First-principles data

Task: estimate the DD-PBE0 on HSE06 geometries result for Sr on Hf's site next to a vacancy of O in monoclinic HfO2 (P21/c) (charge -1, spin 1/2, on the O site with 3 Hf at a mean 2.08 Å, about C1 symmetry, nucleus: O with 3 Hf at 2.06 to 2.13 Å, 2.13 Å from the atom with the most spin).
Answer: a_iso(¹⁷O) -8.76 MHz, ¹⁷O anisotropic HFCC A_aniso (A∥ = A_iso + 2A_aniso) -2.46 MHz, eQV_zz/h at the ¹⁷O nucleus 0.81 MHz and Voronoi spin population of the atom 0.038 electrons